{"formula": "monoclinic hafnium oxide", "case": "complex of H in an interstitial position and H in an interstitial position (H_i–H_i), charge -1, spin 1/2, about Ci symmetry, nucleus: Hf with 7 O at 2.05 to 2.25 Å, 4.62 Å from the atom with the most spin, mean of 2 alike", "xc": "HSE06", "remark": "hardly checked against measurements for such a metal; this charge is never the stable one; the orbital term is left out, and may be large; the isotropic part lacks core polarization", "¹⁷⁷Hf principal hyperfine coupling constant (smallest in magnitude) [MHz]": 8.91, "¹⁷⁷Hf A-tensor eigenvalue of intermediate magnitude [MHz]": 9.69, "hafnium-177 hyperfine interaction tensor eigenvalue farthest from zero [MHz]": 9.79}
{"formula": "ordered Hf0.5Zr0.5O2", "sg": "Pc, #7", "case": "Cu replacing Hf (Cu_Hf), polar orthorhombic phase, Hf and Zr in alternate (001) planes, charge 0, spin 3/2, about C1 symmetry, nucleus: Hf with 7 O at 2.01 to 2.36 Å, 4.01 Å from the atom with the most spin", "xc": "HSE06", "remark": "hardly checked against measurements for such a metal; a lower, rearranged state exists; the isotropic part lacks core polarization", "¹⁷⁷Hf principal hyperfine coupling constant (smallest in magnitude) [MHz]": -3.95, "¹⁷⁷Hf A-tensor eigenvalue of intermediate magnitude [MHz]": -4.13, "hafnium-177 hyperfine interaction tensor eigenvalue farthest from zero [MHz]": -4.30}